Task: estimate the PBE+D3(BJ) result for CdCl2-type CdBr2 (space group R-3m).
Answer: average volume per atom 29.0 Å3/atom